Computed values

amorphous InGaZnO4 (a-InGaZnO4), Zn atom (bonded to 4 O; 3.75 Å from the defect) at interstitial H (charge -1; as a hydroxyl; nearest metals Zn at 2.2 Å, Zn at 2.4 Å, In at 2.8 Å, Ga at 2.9 Å and Zn at 3.1 Å) by HSE06 on r2SCAN geometries (remark: such values missed their lab check; a learned potential made the glass; metals trap two of the electrons, and in HSE06 such forms are almost never as stable as charge +1; includes a lasting rearrangement of the glass) → ⁶⁷Zn NQCC (C_Q) 23.4 MHz
otherwise H-covered Si(001)-2×1, band of the Si-Cl stretch of Cl bonded to Si (mixed with the motion of the slab's own bonds; one mode per cell) at the reacting site before the step Cl* + H* → HCl(g) (with both atoms from the first of two neighbouring top atoms that aren't dimerised (SiH-Cl and GeH-H); each site atom also has an outer H), 2.4 nm² cell by r2SCAN+rVV10 (remark: not checked against measurements; this method's intensities are noisy on Si and Ge, and weak ones by twofold or more) → infrared intensity per cell for polarization perpendicular to the surface 24 km/mol
Nb3Be2 in P4/mbm, averaged over orientations, single crystal with fully diffuse surfaces by RPBE + a Boltzmann size-effect model (remark: not checked against measurements; its bulk resistivity comes from a calculation that missed its lab check) → resistivity of a 5 nm wide square wire at 295 K 61.6 uOhm cm, resistivity of a 10 nm wide square wire at 295 K 51.7 uOhm cm, resistivity of a 20 nm wide square wire at 295 K 47.0 uOhm cm, resistivity of a 50 nm wide square wire at 295 K 44.3 uOhm cm
(101)-oriented α-cristobalite SiO2 with a single-silanol surface concentration of 4.9 × 10¹⁴ cm⁻², Cl atom (in Cl4Mo; bonded to Mo; one of 2 alike) of the adsorbed product of the step O-H* + MoCl5 → O-MoCl4* + HCl, surface coverage 0.61 nm⁻² by r2SCAN ΔSCF on r2SCAN+rVV10 geometries (remark: its lab check passed, but had no case like this; the product may have lower forms) → BE(Cl 2p3/2) relative to E_vac of the surface prior to adsorption (single-line experimental calibration) 205.42 eV